According to PBEsol, SrO2 (Pnma) has a median optical transition energy E_med of 9.479 eV.